Computed values

PBEsol on HSE06 geometries predicts that a pair made of a carbon dopant on an oxygen site and the copper interstitial in α-quartz SiO2 (P3221, no. 154) (charge 0, spin 1/2, about C1 symmetry, nucleus: Si with 3 O at 1.63 to 1.65 Å and 1 C at 1.76 Å, 1.76 Å from the atom with the most spin, mean of 2 alike) (remark: the isotropic part lacks core polarization) has an isotropic ²⁹Si hyperfine coupling a of 28.5 MHz and an axial ²⁹Si hyperfine coupling b (A∥ = a + 2b) of -2.57 MHz.
HSE06 ΔSCF on r2SCAN+rVV10 geometries predicts that a Cl atom (bonded to Al) of intact adsorbed AlCl3 on clean a-InGaZnO4 slab (adsorbate coverage of 0.86 per nm²) (remark: not checked against measurements; one small patch, and a learned potential made the glass) has a core-level Cl 2p3/2 binding-energy shift (relative to Cl bonded to Al in gaseous AlCl3) of -2.12 eV.
harmonic transition-state theory on rev-vdW-DF2 predicts that BH3* dissociation into BH2* + H* on the Ru(0001) surface at an acac coverage of 2.5 nm⁻² (1.59 nm² cell, acac: acetylacetonate) (remark: this method missed its lab check on clean surfaces' barriers) has a log10 of the forward rate constant in s⁻¹ (200 °C) of 10.0, a log10 of the forward rate constant in s⁻¹ (300 °C) of 10.6, a log10 of the forward rate constant in s⁻¹ (400 °C) of 11.1 and a log10 of the backward rate constant in s⁻¹ (300 °C, per site at unit coverages) of 13.1.
r2SCAN+rVV10 on rev-vdW-DF2 geometries predicts that an ordered monolayer of the phosphonic acid C12H11O3P (R-PO(OH)2 → RPO3H* + H*, R = biphenyl-4-yl, H* on a surface anion) on HfO2(001) (monoclinic, clean surface) (grafting density 2.53 molecules/nm², 2 per simulation cell) (remark: this kind of calculation missed its lab check; such changes were mostly too negative; protons moved, so the layer isn't quite the equation's product; includes a rearrangement of the surface) has a change in work function on coating (the step in the vacuum level, with no band bending) of -0.94 eV.